Simulation summary

compound  symmetry  case  method  remark  result  measured
TiTaRu2 intermetallic  Fm-3m, No. 225  -  PBEsol  -  Hill-averaged Poisson ratio 0.357; longitudinal sound velocity vl (polycrystalline) 5.481 km/s; S-wave velocity of the polycrystalline material 2.582 km/s; Debye temperature from elastic constants 352.2 K  -
platinum palladium silicide (PtPdSi2)  P2_1/m, No. 11  -  SCAN  doubtful: it includes the strain energy of another functional's geometry  formation energy -0.72 eV per atom  -
open-framework Si (Si24)  Cmcm, No. 63  -1.5% biaxial strain in the (100) plane  PBEsol  -  average electron effective mass 0.28 m₀  unstrained Si (phase not stated): electron mass = 0.19 m_e (smallest effective mass)
scandium indium gallium oxide (ScInGa2O6)  R3, No. 146  -  MACE-MPA-0 (machine-learned potential)  -  atomic volume 11.3 A^3/atom  -
α-OSn  -  -2% biaxial strain in the (001) plane  r2SCAN+rVV10  -  calculated band gap 0.00 eV  unstrained OSn (P4/nmm): band gap = 0.7 eV
Ge3S2Se2Sn  Imm2, No. 44  at 2 GPa  PBE  -  atomic volume 22.3 A^3/atom  -
Cd2HgMg2Te6Zn  C2, No. 5  -  r²SCAN  -  a 6.458 Å; b 19.32 Å; c lattice constant 6.461 Å; crystallographic density Dx 5.376 g/cc; mean NN distance 2.750 Å; conventional-cell β 90.06 °  -
CaAl2HfO6  Imm2  +2.4% uniaxial strain along [100]  GW (G₀W₀@PBEsol)  -  calculated smallest direct gap 6.225 eV  -